{"compound": "Y2Pd3RhGe4", "space_group": "C222", "system": "substitutional indium on the palladium site (4-fold site), 1 out of 9", "method": "r²SCAN-L", "density of states within about 0.4 eV of the Fermi level [states/eV per atom]": 0.506}
{"compound": "NbRuIr2", "space_group": "P4/mmm", "system": "neutral iridium vacancy defect, 32 atoms per supercell", "method": "LDA", "density of states within about 0.4 eV of the Fermi level [states/eV per atom]": 0.771}
{"compound": "Sr2IrPdO6", "space_group": "P-1", "system": "neutral Sr vacancy, 30-atom cell", "method": "PBEsol", "remark": "doubtful", "density of states within about 0.4 eV of the Fermi level [states/eV per atom]": 0.490, "spin polarisation near the Fermi level [%]": -4.80, "net spin moment of the cell [μB]": 2.138, "largest spin moment on one atom [μB]": 0.803}
{"compound": "ScZr2Fe", "space_group": "P4mm", "system": "Hf substituting for Zr (13-fold site), 1 in 16", "method": "MS-B86bl", "density of states within about 0.4 eV of the Fermi level [states/eV per atom]": 0.856}
{"compound": "Ta2Nb4CN5", "space_group": "C2/m", "system": "neutral Nb vacancy (next to 6 N), 36-atom cell", "method": "r2SCAN", "density of states within about 0.4 eV of the Fermi level [states/eV per atom]": 0.278}
{"compound": "SrRh5P2", "space_group": "Immm", "method": "optB86b-vdW", "density of states within about 0.4 eV of the Fermi level [states/eV per atom]": 0.604}
{"compound": "VRh6Al", "space_group": "P4/mmm", "method": "HSE12s", "density of states within about 0.4 eV of the Fermi level [states/eV per atom]": 0.488}
{"compound": "TaRhZn2", "space_group": "P4mm", "system": "neutral antisite zinc on the rhodium sublattice, 32 atoms per supercell", "method": "r²SCAN+D3(BJ)", "density of states within about 0.4 eV of the Fermi level [states/eV per atom]": 0.445}
{"compound": "Nb2MoS6", "system": "nanosheet", "method": "r2SCAN", "density of states within about 0.4 eV of the Fermi level [states/eV per atom]": 0.594}
{"compound": "ordered InAl1.5Ga0.5NAs2", "space_group": "P1", "method": "r2SCAN", "density of states within about 0.4 eV of the Fermi level [states/eV per atom]": 0.064}
{"compound": "ordered Ge2.5Si2.5C", "space_group": "P1", "method": "r²SCAN+SOC", "density of states within about 0.4 eV of the Fermi level [states/eV per atom]": 0.109}
{"compound": "Nb2O2F3", "space_group": "C2/c", "system": "substitutional chlorine on the oxygen site, 1 out of 8", "method": "HSE06", "remark": "doubtful: a missing or small moment may come from starting with too little spin, or none", "density of states within about 0.4 eV of the Fermi level [states/eV per atom]": 0.125}